Computed values

| compound | space group | case | theory | result |
|---|---|---|---|---|
| wurtzite AlP | P63mc | electrons | HSE06+SOC | thermoelectric power at 600 K and a carrier density of 1e+18 cm⁻³ -628 uV/K; thermoelectric power at 600 K and a carrier density of 1e+19 cm⁻³ -431 uV/K; thermoelectric power at 600 K and a carrier density of 1e+20 cm⁻³ -246 uV/K; thermoelectric power at 600 K and a carrier density of 1e+21 cm⁻³ -107 uV/K |
| Mg2VN3 | Cmc2_1 | - | r2SCAN meta-GGA | one-dimensional rms displacement of Mg atoms at 298 K 0.082 angstrom; one-dimensional rms displacement of V atoms at 298 K 0.062 angstrom; one-dimensional rms displacement of N atoms at 298 K 0.078 angstrom |